Compound	Symmetry	System	Method	Remark	Result
Ti(C6H6)2(NH3) adsorbed on the N/Ti termination of TiN(100)	-	-	RPBE//rev-vdW-DF2	the same calculation in rev-vdW-DF2 missed its lab check	ΔE_f [Ti(s), CH4(g), NH3(g), H2(g) reference] 15.26 eV
melt-quenched amorphous InGaZnO4 (quench rate 3 K/ps)	-	O atom (bonded to 3 In and 1 Ga; 3.10 Å from the defect) at interstitial H (charge +1; as a hydroxyl; nearest metals In at 2.6 Å, In at 2.6 Å, In at 2.6 Å, Zn at 2.7 Å and Zn at 3.0 Å)	LAK on r²SCAN geometries	such values missed their lab check; a learned potential made the glass	oxygen-17 quadrupolar coupling C_Q 2.74 MHz
gas-phase dissociative electron attachment e⁻ + Hf(NHMe)(NMe2)3 → Hf(NHMe)(NMe2)2⁻ + NMe2	-	-	PBE0-D3(BJ)//ωB97X-D3(BJ)	not checked against measurements	thermochemical threshold at 0 K 3.80 eV
an O vacancy with added 2 H near the interface of amorphous SiO2 on β-Ga2O3(-201)	-	1.0 Å into the β-Ga2O3 from interface 1	TASK	one site in one model; the passivant doesn't stay bonded at the defect; its depth differs with its charge; the same calculation in HSE06 missed its lab check	E(+2/0) − E_V(β-Ga2O3) 2.71 eV
*C2H5 → *CH3CH + *H on the Hf/N-terminated HfN(100) facet	-	-	RPBE//rev-vdW-DF2	-	energy barrier for the surface reaction from the adsorbed initial state 1.51 eV
6-cation-layer free-standing (0001) slab of hexagonal wurtzite GaN (P63mc)	-	(2×2) surface cell of 35 Å², Cl⁻ added to the positive face and H⁺ to the negative face, 1 of each	r²SCAN+rVV10	not checked against measurements; without spin, though a triplet is lower in r2SCAN+rVV10; it may have no barrier to the lower form; only metastable	cation Bader charge averaged over cation layer 1 (layer 1 at the positive polar face) 1.43 e; cation Bader charge averaged over cation layer 2 (layer 1 at the positive polar face) 1.61 e; cation Bader charge averaged over cation layer 3 (layer 1 at the positive polar face) 1.63 e; cation Bader charge averaged over cation layer 4 (layer 1 at the positive polar face) 1.63 e; cation Bader charge averaged over cation layer 5 (layer 1 at the positive polar face) 1.63 e; cation Bader charge averaged over cation layer 6 (layer 1 at the positive polar face) 1.65 e
hydrogen interstitial defect in a-In-Ga-O, In/Ga = 1/1	-	Δμ = 0 relative to ½H2, E_F = CBM, sample 5 with 180 atoms	HSE06 (relaxed in HSE06)	a learned potential made the glass; the activation energy is too high, to judge by measurements	sum of the lowest formation energy and the long-range migration barrier, charge +1 0.26 eV
MgO	-	Sc atom occupying a Mg lattice site complexed with a Mg monovacancy, charge 0, spin 1/2, about Cs symmetry, nucleus: Sc with 6 O at 2.03 to 2.18 Å, part of the defect, 4.59 Å from the atom with the most spin	DD-PBE0 on HSE06 geometries	HSE06, which gave the structure, may spread the hole too far	site spin magnetisation (Voronoi-cell integration) 0.000 electrons
GaP	-	Os atom occupying a Ga lattice site, total spin moment of 2 μB in the -1 charge state and 3 μB in the -2 charge state	HISS	the spin is unsure; this method missed its lab check	double acceptor level (-/2-) above E_v 2.20 eV; double acceptor level (-/2-) below E_c 0.35 eV
polar orthorhombic HfO2	Pca21	W atom occupying a Hf lattice site, total spin moment of 1 μB in the +1 charge state and 2 μB in the 0 charge state	DD-r²SCAN	such values missed their lab check	vertical emission energy for radiative electron capture at charge state +1 2.18 eV; vertical optical transition energy for electron ionization at q = 0 4.16 eV; vertical optical emission energy, defect to valence band, charge 0 before capture 2.71 eV; vertical optical ionization energy, hole to the valence band, initial charge state +1 4.69 eV
transition structure for formation of InHCl2 and SiCl(CH3)3 via gas-phase ligand exchange of InCl3 with SiH(CH3)3	-	on the singlet potential energy surface	ωB97X-D3(BJ)	-	r(In–Cl) for the bond being broken 2.43 Å; order of the breaking indium-chlorine bond from Mayer analysis 0.59; r(Si–H) for the bond being broken 1.82 Å; order of the breaking silicon-hydrogen bond from Mayer analysis 0.39; In-H distance (forming bond) 1.79 Å; Mayer bond index for the forming In-H bond 0.52
the reaction H2* → 2 H* on Ru(10-15) precovered with 1.8 dmbd per nm²	-	1.69 nm² cell, dmbd: 2,3-dimethylbutadiene	r²SCAN+rVV10//rev-vdW-DF2	not checked against measurements; an adsorbed state may be short-lived; it may split as it lands	reaction energy for separately adsorbed reactants and products -0.84 eV
single In adatom at a close-packed step of Ag(100)	-	-	RPBE	-	energy at the lower step edge relative to the terrace -0.189 eV
the reaction AlH(CH3)2* → Al(CH3)2* + H* on Al/Sc-terminated Al3Sc(111) precovered with 8.6 Br per nm²	-	1.16 nm² cell	RPBE//rev-vdW-DF2	the saddle has no imaginary mode on a rigid slab; it binds differently on the clean surface; the top lies below the separated reactants or products	ΔE_TS relative to the clean surface (gas-phase reference for both) 1.16 eV
NH2/H-terminated Si(100)-(2×1) (one of each per dimer, all NH2 on one side of the row)	-	etch step (*Si)2(*SiH)Si(NH2) + HBr(g) → (*Si)2(*SiH)SiBr + NH3(g) (HBr replacing NH2), 1.18 nm² supercell	r²SCAN+rVV10	this method missed its lab check on barriers; a higher saddle may lie on the way; a lower path may exist; the saddle covers only a later part of the step	activation barrier relative to the adsorbed reactants 0.53 eV; relative TS energy (separated reactants = 0) -0.54 eV
AlSb	-	Si atom occupying an Al lattice site, charge state -1, off-site Si (interstitial–vacancy-like), free-carrier scattering neglected, defect concentration 1×10²⁰ cm⁻³	PBEsol (partly with r²SCAN force constants) + T-matrix and Boltzmann transport	the same calculation in r2SCAN missed its lab check on dopants that give free carriers; from a small supercell, whose images affect the defect strongly	κ_L (300 K, defect mass perturbation only) 40.7 W/(m·K)
SrF2 surface with (111) orientation	-	reaction Sr(C2H5)* + F* + C2H6(g) → Sr(C2H5)2* + HF(g) at a top Sr atom (originally bonded to 7 F), surface unit cell of 1.29 nm²	RPBE//r²SCAN+rVV10	not checked against measurements	ΔE of ligand uptake 3.59 eV
corundum (Al2O3)	-	Mg atom occupying an Al lattice site complexed with an Y atom occupying an Al lattice site, charge +1, spin 1, about C1 symmetry, nucleus: O with 4 Al at 1.88 to 2.05 Å, 2.44 Å from the atom with the most spin	DD-PBE0 on HSE06 geometries	-	isotropic ¹⁷O hyperfine constant A_iso -12.6 MHz; anisotropic part b of the ¹⁷O hyperfine interaction (A∥ = a_iso + 2b) -12.9 MHz; ¹⁷O quadrupolar coupling constant C_Q -1.10 MHz; site spin magnetisation (Voronoi-cell integration) 0.146 electrons
β-Ga2O3	C2/m	Li on Ga's site next to a vacancy of O, on the O site with 3 Ga neighbours at a mean 1.91 Å and the Ga site with 6 O neighbours at a mean 2.00 Å, net spin 1 μB at charge -1 and 0 μB at charge -2, in a metastable form at charge -2	HISS	one charge is never the lowest (negative U)	mass-weighted atomic displacement between the relaxed -1 and -2 charge states 6.33 amu^½ Å; largest single-atom relaxation between charge states -1 and -2 0.66 Å
a-In–Ga–Zn–O with cation ratio In:Ga:Zn = 2:1:3	-	In atom (bonded to 5 O; 2.76 Å from the defect) at interstitial H (charge +1; as a hydroxyl; nearest metals In at 2.7 Å, In at 2.8 Å, Zn at 2.8 Å, Zn at 2.8 Å and Ga at 3.1 Å)	LAK on r²SCAN geometries	such values missed their lab check, which had only other elements; a learned potential made the glass; includes a lasting rearrangement of the glass	¹¹⁵In NMR quadrupolar coupling parameter C_Q -161 MHz
near-interface As vacancy in HfO2/GaAs(110)	-	7.1 Å into the GaAs from interface 1, the upper (110) face of GaAs against HfO2, site bonded to 4 Ga	DFT-HSE06	one site in one model; the defect moves or rebonds away from this site; this method missed its lab check	69Ga isotropic hyperfine interaction at the main spin-bearing atom, charge state -2 679.7 MHz
distorted cubic TaN(100) without adsorbates	-	C atom (bonded to H and 2 C, and to Ta of the surface; C-C 1.38 to 1.46 Å, C-surface Ta 2.74 Å; one of 2 alike) of intact adsorbed CoCp2, θ = 0.65 nm⁻²	r²SCAN on r²SCAN+rVV10 geometries	the thin slab distorts; the surface is metastable, as it has a lower form; partly dissociated, with a bond stretched by over 18%	ground-state q_Bader(C) -0.22 e; Q_Bader of C (final state, incl. core-hole charge) -1.29 e; adsorbate's uptake of Bader electrons in response to core ionisation (overstates the charge transfer) 0.75; range of initial-state C 1s core-level shifts among like atoms (max − min) 0.12 eV
h-BN	P63/mmc	Mg on B's site next to a vacancy of N, at the measured lattice, charge -1, spin 1/2, about Cs symmetry, nucleus: N with 3 B at 1.47 Å and 1 Mg at 2.34 Å, 4.09 Å from the atom with the most spin	DFT-HSE06	-	PAW-sphere p spin population of the atom 0.006 electrons
clean (111) surface of iridium	-	Cl atom (in Cl3Ti; bonded to Ti, and to Ir of the surface; one of 2 alike) of the adsorbed product of the step TiCl4 → TiCl3* + Cl*, θ = 0.98 nm⁻²	RPBE ΔSCF on r²SCAN+rVV10 geometries	its lab check passed, but had no case like this; the product may have lower forms	BE(Cl 2p3/2) relative to the Fermi edge with single-line experimental calibration 198.62 eV
4H-SiC	P63mc	P atom occupying a C lattice site complexed with H at an interstitial site, k-type C site, M = 1 μB (q = +1), M = 0 μB (q = 0), metastable structure at q = +1	DFT-r2SCAN	one charge is never the lowest (negative U); such values missed their lab check	E_rel (q = +1, from the q = 0 geometry) 0.31 eV; dimensionless Huang–Rhys coupling constant S for the defect relaxing in charge state +1 from its charge 0 geometry 4.6; effective phonon energy ħΩ in charge state +1, along the +1/0 configuration coordinate 56 meV; E_rel (q = 0, from the q = +1 geometry) 0.56 eV; dimensionless Huang–Rhys coupling constant S for the defect relaxing in charge state 0 from its charge +1 geometry 6.9; effective phonon energy ħΩ in charge state 0, along the +1/0 configuration coordinate 77 meV
Cl adsorbed at the Ni termination of δ-Ni2Si(100) (b < a < c axis convention) in the presence of 3.8 pre-adsorbed SiCl per nm²	-	1.05 nm² surface supercell	rev-vdW-DF2	-	shortest adsorbate-to-substrate Cl–Ni bond distance 2.28 Å
interstitial N in the W(100) subsurface	-	1.2 N/nm², most stable site at depth ≤ 2.15 Å	RPBE on rescaled rev-vdW-DF2 geometries	the same calculation in rev-vdW-DF2 missed its lab check on pure metals	ΔE_abs for NH3(g) → N(abs) + 3/2 H2(g) (negative if exothermic) 1.74 eV; relative energy (on-surface nitrogen taken as zero) 2.55 eV
bare RuAl(110)	-	ordered monolayer of the phosphonic acid C7H9O3P (R-PO(OH)2 → RPO3H* + ½ H2, R = benzyl), 3.99 molecules per nm², 2 per cell	BEEF-vdW on rev-vdW-DF2 geometries	this kind of calculation missed its lab check; r2SCAN+rVV10's magnetism here may be an artefact; such changes were mostly too negative	work function shift relative to the uncoated surface -1.29 eV
Ga on Si's site near the interface of Si3N4 on the polar faces of GaN	-	4.0 Å into the amorphous Si3N4 from interface 1, the Ga face, (0001), of GaN against Si3N4, at a site bonded to 4 N	DFT-HSE06	one site in one model	net spin moment of the cell at charge 0 1 Bohr magnetons; shortest interatomic distance from the Ga atom to a bonded neighbour, N, charge state 0 1.811 Å; IAO charge of the Ga atom, charge state 0 0.89 e; largest atomic Hirshfeld spin population, on N, charge state 0 0.55 Bohr magnetons
reaction of Sn(CH3)2(OH)-OSn(OH)2CH3 with HF2⁻ in water breaking the Sn-O bond (cluster model of a tin-oxo resist)	-	3 additional explicit waters, etchant concentration 1 mol/L, via initial coordination of the entering group to the metal	r²SCAN-D4/SMD//B3LYP-D4	this method missed its lab check; no saddle was found, so a constrained structure stands in for it; includes the metal's uptake of water; the metal may hold too few waters; forms with a further bridge, which can be much lower, were left out	free energy of the second transition state (formation of the Sn–F bond) relative to the isolated reactants at 25 °C -9.8 kJ/mol; ΔG_TS4 relative to the sum of the isolated reactants (Sn-O scission, T = 25 °C) -12.1 kJ/mol
amorphous oxide of In and Zn in the atomic ratio 2:1	-	O atom (bonded to 3 In and 1 Zn at 1.90 to 2.25 Å), quenched sample no. 6, free of defects	HSE06 on r²SCAN geometries	such values missed their lab check; a learned potential made the glass	oxygen-17 quadrupolar coupling C_Q 1.84 MHz
low-cristobalite SiO2 (101) facet terminated by single silanols at 4.9/nm²	-	C atom (in C12H21O5Ti; bonded to 3 C and Ti; C-C 1.46 to 1.53 Å, C-Ti 2.18 Å) of the adsorbed product of the step O-Ti(C5Me5)(OMe)2* + O3 → O-Ti(OMe)2(C5Me5O3)* (earlier: Ti(C5Me5)(OMe)3 binds at O-H and loses OMe as MeOH), θ = 0.61 nm⁻²	HSE06 ΔSCF on r²SCAN+rVV10 geometries	its lab check passed, but had no case like this; the product may have lower forms	BE(C 1s) relative to E_vac of the surface prior to adsorption (single-line experimental calibration) 289.67 eV